crystal; symmetry; theory; calculated smallest direct gap [eV]
Be₂AlN₂Cl; P-6m2; GGA-PBE; 2.034